DFT results

wurtzite BeO (P6_3mc), Ni atom occupying a Be lattice site, 1 out of 36 by DFT (PBEsol) => total magnetic moment per cell 2 Bohr magnetons, maximum spin magnetic moment on a single atom 1.449 Bohr magnetons
Ga2AlN3 (Cc), neutral Ga vacancy (site 1 of 2), 36-atom cell by mBEEF => total magnetic moment per cell 3 Bohr magnetons, maximum spin magnetic moment on a single atom 0.511 Bohr magnetons
monoclinic Ba2ZnO2Cl2 (C2/m), Sb atom occupying a Zn lattice site, 1 out of 6 by r2SCAN+D3(BJ) => total magnetic moment per cell 1 Bohr magnetons, maximum spin magnetic moment on a single atom 0.125 Bohr magnetons
tetragonal SnCuCr4Se8 (I-4m2), Cl atom occupying a Se lattice site (next to 3 Cr and 1 Cu), 1 out of 16 by HSE06 hybrid DFT => total magnetic moment per cell 24.81 Bohr magnetons, maximum spin magnetic moment on a single atom 3.239 Bohr magnetons
trigonal InGa2N2As (P3m1), neutral Ga vacancy (next to 4 N), 48-atom supercell by DFT (PBEsol) (remark: doubtful) => total magnetic moment per cell 0.333 Bohr magnetons, maximum spin magnetic moment on a single atom 0.037 Bohr magnetons
cubic CuBC4N4 (P-43m), Se atom occupying a N lattice site, 1 out of 16 by r2SCAN+D3(BJ)-ATM => total magnetic moment per cell 1 Bohr magnetons, maximum spin magnetic moment on a single atom 0.398 Bohr magnetons
rock-salt MgSe (Fm-3m), Ge substituting for Se, 1 in 27 by HSE12 => total magnetic moment per cell 2 Bohr magnetons, maximum spin magnetic moment on a single atom 0.595 Bohr magnetons
LaYO3 (P-6m2), neutral Y vacancy, 30-atom cell by DFT (PBEsol) => total magnetic moment per cell 2.997 Bohr magnetons, maximum spin magnetic moment on a single atom 0.222 Bohr magnetons